Simulation summary

According to PET-OMat-S (machine-learned potential), RbTiBr3 (space group P63/mmc) (-0.8% biaxial strain in the (11-20) plane) has a strain energy per atom of 0.420 meV per atom and a direction-averaged in-plane stress σ_ip (positive for tension) of -0.253 GPa.

According to GGA-PBEsol, rhombohedral perovskite KNbO3 (-1% (10-10) biaxial strain) has a strain energy per atom of 1.652 meV per atom and a direction-averaged in-plane stress σ_ip (positive for tension) of -2.219 GPa.

According to PET-OMat-S (machine-learned potential), ZrTi6C2N5 (space group Cm) (-3% uniaxial strain along [010]) has a strain energy per atom of 15.08 meV per atom and a uniaxial stress σ (positive in tension) of -16.63 GPa.

At the SevenNet-0 (machine-learned potential) level, Co2 Fe1 Ni1 (space group I-4m2) (-1.6% (001) biaxial strain) shows a strain energy per atom of 2.343 meV per atom and a direction-averaged in-plane stress σ_ip (positive for tension) of -2.247 GPa.

According to GGA-PBEsol, Ga7 P4 Sb3 (space group R3m) (+1.5% (11-20) biaxial strain) has a strain energy per atom of 4.370 meV per atom and a direction-averaged in-plane stress σ_ip (positive for tension) of 2.020 GPa.

According to SevenNet-0 (machine-learned potential), CaAg2Si2 (space group I4/mmm) (-1.2% biaxial strain in the (100) plane) has a strain energy per atom of 2.000 meV per atom and a direction-averaged in-plane stress σ_ip (positive for tension) of -1.419 GPa.

According to GGA-PBEsol, Ag2 Ba1 Mg1 O8 V2 (space group P-3) (uniaxial strain ∥ [0001]: -1.6%) has a strain energy per atom of 1.166 meV per atom and a uniaxial stress σ (positive in tension) of -1.458 GPa.

According to MACE-MPA-0 (machine-learned potential), O6 Th1 Ti1 Zr1 (space group Cm) (uniaxial strain ∥ [100]: +1.6%) has a strain energy per atom of 1.532 meV per atom and a uniaxial stress σ (positive in tension) of 2.199 GPa.